DFT results

Ti3Ru4Zn in P4/mmm, 99Ru Mössbauer spectrum | r²SCAN | mean IS (vs. metallic Ru): -0.11 mm/s